First-principles data

Calculations on vanadium substituting for Si in 4H-silicon carbide [#186] (on the 2a site with 4 C neighbours at a mean 1.88 Å) with DFT-r2SCAN yield a nearest-neighbour V–C distance, charge state 0 of 1.96 Å, an off-centre displacement of the V atom at charge 0 of 0.05 Å, a nearest-neighbour V–C distance, charge state -1 of 2.02 Å and an off-centre displacement of the V atom at charge -1 of 0.08 Å.